Calculated properties

| crystal | symmetry | theory | enthalpy of formation [eV atom⁻¹] |
|---|---|---|---|
| Hf4ZrTi2IrSi8 | Pm | r²SCAN | -0.74 |